PBE predicts that Zr₄CN₃ (space group Cmmm, no. 65) has a longest distance from Zr to its first shell of neighbours of 2.331 Å. PBE predicts that HfZr4TiN6 (space group Cm) (-1.2% biaxial strain in the (100) plane) has a longest distance from Zr to its first shell of neighbours of 2.341 Å and a strain normal to the (100) plane of 1.021 %.